* MgTe (magnesium telluride), (010)-oriented slab, slab thickness of about 14 Å: DFT (LDA) ionization potential 6.0 eV
* rhombohedral MnS₆Sc₃ in R3, point defect Ti(Sc) (site 1 of 3), substitution level 1/9: PBEsol+DMFT largest lasting moment of a d shell in the paramagnet 4.414 μB, largest instantaneous moment of a d shell 4.470 μB
* Zr3TiSb2As2 in P3m1, Hf substituting for Zr (site 2 of 3), 1 in 12: PET-MAD-S 1.6 (machine-learned potential) substitution energy 0.4 eV
* trigonal Co₃NiRu₂ in P3m1, (112̄0)-oriented surface, 5.2 Å thick: HSEsol (remark: doubtful: it includes the strain energy of another functional's geometry) surface energy 2.6 J/m²
* rhombohedral Br₂CaHg in R3̄m, (112̄0)-oriented surface, 8.3 Å thick: DFT-PBEsol surface energy 0.2 J/m²
* orthorhombic Al₂Au₂Zn in Pmmn, (100)-oriented surface, 10.7 Å thick: DFT-PBEsol surface energy 1.1 J/m²
* monoclinic ordered Hf₀.₆Zr₀.₄S₁.₆Te₀.₄ in Cm, 2D slab, 2 monolayers: rVV10 cleavage energy 0.3 J/m²
* monoclinic ordered SrZnIn₀.₅Ga₂.₅ in C2: DFT-r2SCAN density of states within about 0.4 eV of the Fermi level 0.305 states/eV per atom, energy of mixing from SrZnIn3 and SrZnGa3 in the I4mm structure 9.268 meV/atom
* CeCu₂Si₂, (100)-oriented slab, around 8 angstroms thick, outermost cerium swapped out for lanthanum: PBEsol+SOC density of states within about 0.2 eV of the Fermi level 0.978 states/eV per atom
* Fe2CoNi3 in Cmmm, (010) surface, 20.9 Å film: DFT (LDA) (remark: doubtful: it includes the strain energy of another functional's geometry) surface energy 2.9 J/m²
* trigonal F₂HfO₆P₂ in P3̄m1, 2D slab, 3 monolayers: HSE06+D3 electron affinity 2.5 eV
* hexagonal Co₃SiTi₂ in P6₃/mmc: DFT-r2SCAN density of states within about 0.4 eV of the Fermi level 0.956 states/eV per atom